DFT results

Compound	Space group	Theory	Remark	Result
C18H22N4O6	P-1, triclinic	r2SCAN+rVV10	-	elastic constant (C11) 33.1 GPa; elastic constant (C12) 5.2 GPa; elastic constant (C13) 12.4 GPa; elastic constant (C22) 23.9 GPa; elastic constant (C23) 15.7 GPa; elastic constant (C33) 25.9 GPa
Ba3SrMg4F16	Cm	r2SCAN	-	elastic constant (C11) 85.4 GPa; elastic constant (C12) 47.2 GPa; elastic constant (C13) 40.6 GPa; elastic constant (C22) 148 GPa; elastic constant (C23) 57.6 GPa; elastic constant (C33) 89.8 GPa
YAu2In2	Pmmn, orthorhombic	r2SCAN	-	elastic constant (C11) 130 GPa; elastic constant (C12) 53.9 GPa; elastic constant (C13) 63.9 GPa; elastic constant (C22) 119 GPa; elastic constant (C23) 64.2 GPa; elastic constant (C33) 121 GPa
SrFe4Sn6	Fmm2	r2SCAN	-	elastic constant (C44) 41.1 GPa; elastic constant (C55) 44.4 GPa; elastic constant (C66) 32.1 GPa
TaNb2Se4	C2/m, monoclinic	r2SCAN	-	elastic constant (C46) 16.9 GPa
C12H11NO3	P-1, triclinic	r2SCAN+rVV10	-	elastic constant (C44) 10.6 GPa; elastic constant (C55) 4.8 GPa; elastic constant (C66) 5.1 GPa; elastic constant (C14) -1.7 GPa; elastic constant (C15) 0.9 GPa; elastic constant (C16) -0.9 GPa
Ca3InAs2N	Immm, orthorhombic	r2SCAN	-	elastic constant (C11) 126 GPa; elastic constant (C12) 31.4 GPa; elastic constant (C13) 39.0 GPa; elastic constant (C22) 152 GPa; elastic constant (C23) 20.0 GPa; elastic constant (C33) 133 GPa
Ca2PdPt3Ga4	P-4m2, tetragonal	r2SCAN	-	elastic constant (C11) 118 GPa; elastic constant (C12) 90.2 GPa; elastic constant (C13) 112 GPa; elastic constant (C33) 150 GPa; elastic constant (C44) 36.2 GPa; elastic constant (C66) 25.2 GPa
Ca8Mn3N8	C2/m	r2SCAN	-	elastic constant (C11) 114 GPa; elastic constant (C12) 45.0 GPa; elastic constant (C13) 49.2 GPa; elastic constant (C22) 175 GPa; elastic constant (C23) 54.2 GPa; elastic constant (C33) 139 GPa
K2AgAs	Cmcm, orthorhombic	r2SCAN+rVV10	-	elastic constant (C11) 50.3 GPa; elastic constant (C12) 11.0 GPa; elastic constant (C13) 7.8 GPa; elastic constant (C22) 49.4 GPa; elastic constant (C23) 23.3 GPa; elastic constant (C33) 44.2 GPa
C16H20N10O8Zn	P-1, triclinic	r2SCAN+rVV10	-	elastic constant (C44) 7.9 GPa; elastic constant (C55) 2.4 GPa; elastic constant (C66) 4.5 GPa; elastic constant (C14) 0.1 GPa; elastic constant (C15) 0.6 GPa; elastic constant (C16) -1.5 GPa
YCuAl2	Cmcm	r2SCAN	-	elastic constant (C44) 66.2 GPa; elastic constant (C55) 58.0 GPa; elastic constant (C66) 57.3 GPa
ZnVF6	P-1, triclinic	r2SCAN+U	-	elastic constant (C24) 21.5 GPa; elastic constant (C25) -2.7 GPa; elastic constant (C26) 3.4 GPa; elastic constant (C34) 2.0 GPa; elastic constant (C35) 0.2 GPa; elastic constant (C36) -1.4 GPa
Y4InC2S	P-6m2, hexagonal	r2SCAN	-	elastic constant (C11) 172 GPa; elastic constant (C12) 56.8 GPa; elastic constant (C13) 36.4 GPa; elastic constant (C33) 178 GPa; elastic constant (C44) 42.0 GPa
Rb2B4O7	P-1, triclinic	r2SCAN	-	elastic constant (C45) 4.5 GPa; elastic constant (C46) 2.1 GPa; elastic constant (C56) -2.3 GPa
C16H32O4	P-1	r2SCAN+rVV10	-	elastic constant (C24) 0.3 GPa; elastic constant (C25) -1.9 GPa; elastic constant (C26) -2.1 GPa; elastic constant (C34) 0.3 GPa; elastic constant (C35) -2.8 GPa; elastic constant (C36) 0.3 GPa
Sr2Ru2Ge2N	C2/m, monoclinic	r2SCAN	-	elastic constant (C46) 4.8 GPa
BeGeN2	Pna2_1, orthorhombic	r2SCAN	-	elastic constant (C44) 138 GPa; elastic constant (C55) 133 GPa; elastic constant (C66) 161 GPa
Mg2Ag3Au3	Immm	r2SCAN	elastically unstable	elastic constant (C11) 163 GPa; elastic constant (C12) 37.3 GPa; elastic constant (C13) 95.4 GPa; elastic constant (C22) 163 GPa; elastic constant (C23) 96.3 GPa; elastic constant (C33) 125 GPa
AgSO4	P-1	r2SCAN	-	elastic constant (C44) 35.0 GPa; elastic constant (C55) 25.1 GPa; elastic constant (C66) 18.7 GPa; elastic constant (C14) -16.9 GPa; elastic constant (C15) -2.9 GPa; elastic constant (C16) 10.4 GPa
Fe2(SeO4)3	R-3	r2SCAN+U	-	elastic constant (C11) 85.3 GPa; elastic constant (C12) 19.2 GPa; elastic constant (C13) 34.3 GPa; elastic constant (C33) 73.3 GPa; elastic constant (C44) 32.9 GPa; elastic constant (C14) -4.9 GPa
CuZnF5	C2/c	r2SCAN	-	elastic constant (C44) 12.6 GPa; elastic constant (C55) 58.3 GPa; elastic constant (C66) 16.5 GPa; elastic constant (C15) -42.2 GPa; elastic constant (C25) 12.6 GPa; elastic constant (C35) 16.2 GPa
Ni3B	Cmcm, orthorhombic	r2SCAN	-	elastic constant (C44) 75.1 GPa; elastic constant (C55) 145 GPa; elastic constant (C66) 108 GPa
SrTa2Ir2	I4/mmm, tetragonal	r2SCAN	-	elastic constant (C11) 255 GPa; elastic constant (C12) 120 GPa; elastic constant (C13) 96.3 GPa; elastic constant (C33) 173 GPa; elastic constant (C44) 53.7 GPa; elastic constant (C66) 77.0 GPa